DFT results

| formula | symmetry | system | theory | remark | result |
|---|---|---|---|---|---|
| USi3 | Pm-3m | Hf substituting for U, 25% Hf | r2SCAN+SOC | - | DOS near E_F (about ±0.4 eV) 0.626 states/eV per atom |
| YScCu2Ga2 | P-3m1 | indium replacing gallium, 1 of 12 replaced | HSE03 | - | DOS near E_F (about ±0.4 eV) 0.419 states/eV per atom |
| Ti5GeSi2 | Fmmm | arsenic replacing silicon, 1 of 8 replaced | r2SCAN-L | - | DOS near E_F (about ±0.4 eV) 1.022 states/eV per atom |
| LaRhSn2 | R-3m | Co substituting for Rh, 1 in 8 | DFT-r2SCAN | - | DOS near E_F (about ±0.4 eV) 0.542 states/eV per atom |
| Ba3Rh2O7 | I4/mmm | neutral missing rhodium atom, 24-atom supercell | DFT-r2SCAN | - | DOS near E_F (about ±0.4 eV) 0.364 states/eV per atom; near-E_F spin polarization -33.14 %; M_tot per cell 5.542 μB; largest local spin magnetic moment μ_spin 1.249 μB |
| AgCu4F8 | C2/m | neutral antisite silver on the copper sublattice (site 1 of 2), 26-atom supercell | DFT-r2SCAN | doubtful: the average over energy may be far from the value at the Fermi level itself, and can even change the other way | DOS near E_F (about ±0.4 eV) 0.319 states/eV per atom; near-E_F spin polarization -86.76 % |
| AcMnOTe2 | C2/m | - | r2SCAN+rVV10 | not the ground state | DOS near E_F (about ±0.4 eV) 0.256 states/eV per atom; near-E_F spin polarization 70.52 %; largest local spin magnetic moment μ_spin 4.086 μB |
| LaPd4P2 | P42/mnm | neutral palladium self-interstitial, 28-atom supercell | DFT-r2SCAN | - | DOS near E_F (about ±0.4 eV) 0.483 states/eV per atom |